r2SCAN+rVV10 gives the reaction O-H* + SnCl4 → O-SnCl3* + HCl (first ligand exchange) on α-Al₂O₃(0001) bearing 15.3 bridging OH per nm² (hydroxylated) (simulation box cross-sectional area: 1.37 nm2) a length of the new Sn-O bond in the product of 2.00 Å.